DFT results

Q: What does PBEsol on HSE06 geometries give for a defect pair of a F interstitial defect and a F interstitial defect in InGaZnO<sub>4</sub> (indium gallium zinc oxide) (P2/m, No. 10) (Ga and Zn ordered in rows, charge -1, spin 1/2, about Cs symmetry, nucleus: In with 6 O at 2.14 to 2.24 Å, 3.12 Å from the atom with the most spin) (remark: this charge is never the stable one; the isotropic part lacks core polarization)?
A: The Fermi contact hyperfine parameter a of ¹¹⁵In is -8.55 MHz and the b(¹¹⁵In) (A∥ = a + 2b) is -0.20 MHz.

Task: estimate the ωB97X-D3(BJ) result for gaseous IrCp2⁺ (singlet, cation of: bis(cyclopentadienyl)iridium).
Answer: ZPE correction 4.711 eV

Task: estimate the r2SCAN+rVV10 result for TiCl<sub>4</sub>/GaN(10-10), clean surface (non-dissociative adsorption, θ = 1.01 nm⁻²) (remark: partly dissociated, with a bond stretched by over 18%).
Answer: net atoms-in-molecules (Bader) charge on the adsorbate -0.44 e and vacuum level shift upon adsorption 0.52 eV

Task: estimate the rev-vdW-DF2//r2SCAN+rVV10 result for the reaction O-H* + Ru(dmbd)(CO)3 → O-Ru(CO)3(dmbd·H)* (Ru(dmbd)(CO)3 = tricarbonyl(2,3-dimethylbutadiene)ruthenium) at a full inhibitor layer of trimethoxy(propyl)silane (bound by Si(nPr)(OMe)3 + H* → SiC5H13O2* + CH4O; 2.8 per nm²), less one molecule per cell, on amorphous SiO<sub>2</sub> surface with an OH density of 4.1 nm⁻² (1.45 nm² of surface per supercell) (remark: not checked against measurements; an unconfirmed saddle; one patch of a glass that a learned potential made; the slab has a lower form).
Answer: apparent activation energy relative to the separated reactants 1.29 eV and activation barrier from the adsorbed state 2.15 eV